Simulation summary

Task: estimate the HSE06 on r2SCAN geometries result for crystalline InGaZnO₄ (R3m) at a substitutional Si doping level of 1.4×10²¹/cm³ (Ga-site fraction 11.1%) (non-SOC calculation, crystal with distinct Ga and Zn layers, ordered array of charge-neutral dopants, undoped lattice constants from r2SCAN) (remark: not checked against measurements).
Answer: Fermi level position above the CBM (pristine host, same electron density, compensating jellium) 1.374 eV

Q: What does LAK on r2SCAN geometries give for SnO2 (P42/mnm) with Ta on 2.08% of the Sn sites (5.7×10²⁰ cm⁻³) (periodic array of neutral dopants, at the undoped r2SCAN lattice, no spin-orbit coupling) (remark: not checked against measurements)?
A: The Fermi level position above the CBM (pristine host, same electron density, compensating jellium) is 0.862 eV.

Q: What does HSE06 on r2SCAN geometries give for As-substituted 4H-SiC (P63mc, 2.08% of Si atoms replaced, dopant density 1.0×10²¹ cm⁻³) (neutral dopant in a periodic supercell, quasi-cubic site with 4 C neighbors, undoped r2SCAN lattice parameters, 3m site symmetry, without SOC) (remark: not checked against measurements; another form is close in energy, and other methods may prefer it)?
A: The EF relative to the CB edge is 0.316 eV.

Q: What does LAK on r2SCAN geometries give for Br-doped β-Ga₂O₃ (C2/m, 5.56% of O sites substituted, 3.2×10²¹ cm⁻³) (periodic array of neutral dopants, site beside 3 Ga (1 of them tetrahedral), at the undoped r2SCAN lattice, no spin-orbit coupling) (remark: not checked against measurements; forms that distort the whole host were lower)?
A: The EF − EC (rigid-band approximation, undoped host at the same electron concentration) is 1.880 eV and the density of states at the Fermi energy for a rigid-band model of the pristine host with equal electron density is 3.6e+21 per eV per cm³.

Q: What does LAK on r2SCAN geometries give for GaN in the P63mc structure containing 6.1×10²⁰ tin impurities per cubic centimeter on 1.39% of the gallium lattice positions (periodic dopants in charge state q = 0, undoped lattice parameters from r2SCAN, w/o SOC) (remark: not checked against measurements)?
A: The Fermi level position above the CBM (pristine host, same electron density, compensating jellium) is 0.931 eV.

Task: estimate the LAK on r2SCAN geometries result for As-doped 3C-SiC (F-43m, 7.6×10²⁰ cm⁻³, 1.56% of Si sites substituted) (periodic dopants in charge state q = 0, undoped lattice parameters from r2SCAN, w/o SOC) (remark: not checked against measurements).
Answer: Fermi level position above the CBM (pristine host, same electron density, compensating jellium) 0.411 eV

Task: estimate the HSE06 on r2SCAN geometries result for 4H-SiC (P63mc) with P on 6.25% of the Si sites (3.0×10²¹ cm⁻³) (periodic array of neutral dopants, site beside 4 C (quasi-cubic), at the undoped r2SCAN lattice, site symmetry 3m, no spin-orbit coupling) (remark: not checked against measurements; another form is close in energy, and other methods may prefer it).
Answer: Fermi level position above the CBM (pristine host, same electron density, compensating jellium) 0.561 eV

Task: estimate the LAK on r2SCAN geometries result for SiGe (F-43m) at a substitutional P doping level of 2.2×10²⁰ cm⁻³ (Ge-site dopant fraction x = 0.926%) (periodically doped ordered alloy, neutral impurities, r2SCAN cell parameters from before doping, excluding SOC) (remark: not checked against measurements).
Answer: EF − EC (rigid-band approximation, undoped host at the same electron concentration) 0.103 eV and density of states at the Fermi energy for a rigid-band model of the pristine host with equal electron density 3.3e+21 per eV per cm³

Task: estimate the HSE06 on r2SCAN geometries result for Ge:As (Fd-3m, [As] = 8.1×10²⁰ cm⁻³, 1.85% of Ge sites) (periodic neutral impurities, r2SCAN lattice of the undoped host, spin-orbit coupling neglected, conduction band minimum taken at the L point) (remark: not checked against measurements).
Answer: EF − EC (rigid-band approximation, undoped host at the same electron concentration) 0.428 eV and density of states at the Fermi energy for a rigid-band model of the pristine host with equal electron density 5e+21 per eV per cm³

Q: What does LAK on r2SCAN geometries give for Ge (Fd-3m) with P on 0.463% of the Ge sites (2.0×10²⁰ cm⁻³) (periodic array of neutral dopants, at the undoped r2SCAN lattice, no spin-orbit coupling, conduction band edge taken at L) (remark: not checked against measurements; the sampled k-points may miss some valleys)?
A: The EF relative to the CB edge is 0.183 eV.

Task: estimate the LAK on r2SCAN geometries result for monoclinic β-Ga₂O₃ (C2/m) with 1.67% of the Ga atoms replaced by Zr (6.3×10²⁰ cm⁻³) (ordered neutral dopants, site CN = 6 (O neighbors), undoped-host lattice (r2SCAN), w/o SOC) (remark: not checked against measurements).
Answer: EF − EC (rigid-band approximation, undoped host at the same electron concentration) 0.820 eV and density of states at the Fermi energy for a rigid-band model of the pristine host with equal electron density 1.4e+21 per eV per cm³

Q: What does LAK on r2SCAN geometries give for SiGe (F-43m) at a substitutional Sb doping level of 7.3×10²⁰ cm⁻³ (Ge-site dopant fraction x = 3.12%) (periodically doped ordered alloy, neutral impurities, r2SCAN cell parameters from before doping, excluding SOC) (remark: not checked against measurements)?
A: The EF − EC (rigid-band approximation, undoped host at the same electron concentration) is 0.226 eV and the density of states at the Fermi energy for a rigid-band model of the pristine host with equal electron density is 5.1e+21 per eV per cm³.

Q: What does r²SCAN give for rhombohedral (R3m) InGaZnO₄ in which 6.25% of the Zn is replaced by Al ([Al] = 7.7×10²⁰ cm⁻³) (non-SOC calculation, crystal with distinct Ga and Zn layers, ordered array of charge-neutral dopants, undoped lattice constants from r2SCAN) (remark: not checked against measurements)?
A: The Fermi level position above the CBM (pristine host, same electron density, compensating jellium) is 1.003 eV.

Q: What does HSE06 on r2SCAN geometries give for H-doped β-Ga₂O₃ (C2/m, 2.78% of O sites substituted, 1.6×10²¹ cm⁻³) (periodically repeated neutral dopants, site with 3 Ga neighbors (1 tetrahedrally coordinated), r2SCAN lattice constants of the pristine host, site symmetry m, no SOC) (remark: not checked against measurements; another form is close in energy, and other methods may prefer it; the Fermi level is uncertain)?
A: The EF relative to the CB edge is 1.114 eV.

Q: What does HSE06 on r2SCAN geometries give for InGaZnO4 (R3m) with Ge on 25% of the Zn sites (3.1×10²¹ cm⁻³) (crystal with Ga and Zn in separate layers, periodic array of neutral dopants, at the undoped r2SCAN lattice, no spin-orbit coupling) (remark: not checked against measurements)?
A: The Fermi level position above the CBM (pristine host, same electron density, compensating jellium) is 2.959 eV.

Task: estimate the TASK on r2SCAN geometries result for rhombohedral (R3m) InGaZnO₄ in which 4% of the Ga is replaced by Sn ([Sn] = 4.9×10²⁰ cm⁻³) (non-SOC calculation, crystal with distinct Ga and Zn layers, ordered array of charge-neutral dopants, undoped lattice constants from r2SCAN) (remark: not checked against measurements).
Answer: EF − EC (rigid-band approximation, undoped host at the same electron concentration) 0.714 eV and density of states at the Fermi energy for a rigid-band model of the pristine host with equal electron density 1.2e+21 per eV per cm³

Task: estimate the LAK on r2SCAN geometries result for Ia-3 In₂O₃ with 9.5×10²⁰ Sn atoms/cm³ occupying 3.12% of the In positions (charge-neutral periodic doping, site bonded to 6 oxygen atoms, cell fixed to the undoped r2SCAN lattice, dopant site symmetry -3, no spin-orbit interaction) (remark: not checked against measurements; another form is close in energy, and other methods may prefer it).
Answer: EF − EC (rigid-band approximation, undoped host at the same electron concentration) 1.172 eV and density of states at the Fermi energy for a rigid-band model of the pristine host with equal electron density 1.6e+21 per eV per cm³

Q: What does HSE06 on r2SCAN geometries give for In₂O₃ (Ia-3) doped on In sites at an atomic ratio Ta/(Ta + In) = 6.25% (1.9×10²¹ cm⁻³) (charge-neutral periodic doping, site bonded to 6 oxygen atoms, cell fixed to the undoped r2SCAN lattice, dopant site symmetry 2, no spin-orbit interaction) (remark: not checked against measurements; another form is close in energy, and other methods may prefer it)?
A: The Fermi level position above the CBM (pristine host, same electron density, compensating jellium) is 2.501 eV.

Q: What does LAK on r2SCAN geometries give for GaAs (F-43m) at a substitutional Se doping level of 3.4×10²⁰ cm⁻³ (As-site dopant fraction x = 1.56%) (periodic dopants in charge state q = 0, undoped lattice parameters from r2SCAN, w/o SOC) (remark: not checked against measurements; the sampled k-points may miss some valleys)?
A: The Fermi level position above the CBM (pristine host, same electron density, compensating jellium) is 0.479 eV.

Task: estimate the LAK on r2SCAN geometries result for SnO₂ (P42/mnm) at a substitutional H doping level of 8.6×10²⁰/cm³ (1.56% of O positions) (periodic dopants in charge state q = 0, undoped lattice parameters from r2SCAN, w/o SOC) (remark: not checked against measurements; the Fermi level is uncertain).
Answer: EF relative to the CB edge 0.894 eV

Task: estimate the LAK on r2SCAN geometries result for ZnO in the P63mc structure containing 5.9×10²⁰ zirconium impurities per cubic centimeter on 1.39% of the zinc lattice positions (periodic dopants in charge state q = 0, undoped lattice parameters from r2SCAN, w/o SOC) (remark: not checked against measurements).
Answer: Fermi level position above the CBM (pristine host, same electron density, compensating jellium) 1.185 eV

Q: What does LAK on r2SCAN geometries give for crystalline InGaZnO₄ (R3m) at a substitutional Ta doping level of 3.1×10²¹/cm³ (Zn-site fraction 25%) (layered Ga/Zn ordering, periodically repeated neutral impurities of Cs symmetry, r2SCAN lattice of the pure host crystal, spin-orbit coupling not included) (remark: not checked against measurements; another form is close in energy, and other methods may prefer it)?
A: The Fermi level position above the CBM (pristine host, same electron density, compensating jellium) is 2.691 eV.

Task: estimate the r2SCAN on r2SCAN+rVV10 geometries result for 2H-MoSe₂ (space group P63/mmc) with Re replacing 3.12% of the Mo atoms (5.0×10²⁰ cm⁻³) (layered crystal in bulk form, neutral dopant superlattice, r2SCAN+rVV10 cell parameters of the undoped host, SOC excluded) (remark: not checked against measurements).
Answer: EF − EC (rigid-band approximation, undoped host at the same electron concentration) 0.110 eV and density of states at the Fermi energy for a rigid-band model of the pristine host with equal electron density 7.2e+21 per eV per cm³

Task: estimate the TASK on r2SCAN geometries result for 3C-SiC (F-43m) containing 1.5×10²¹ cm⁻³ of substitutional Te_C (3.12% of the C sublattice) (periodic dopants in charge state q = 0, undoped lattice parameters from r2SCAN, w/o SOC) (remark: not checked against measurements).
Answer: EF − EC (rigid-band approximation, undoped host at the same electron concentration) 1.031 eV and density of states at the Fermi energy for a rigid-band model of the pristine host with equal electron density 5.2e+21 per eV per cm³